According to PBEsol on HSE06 geometries, Ta on Hf's site in monoclinic HfO2 (space group P21/c) (charge -1, spin 1, about C1 symmetry, nucleus: Ta with 7 O at 2.10 to 2.26 Å, part of the defect and with the most spin) (remark: transition-metal guests' couplings missed their lab check; much of the isotropic part may be the PAW potential's error; the PAW potential made test molecules' isotropic parts too large; the orbital term is left out, and may be large; the isotropic part lacks core polarization) has an A_iso(¹⁸¹Ta) of -236 MHz.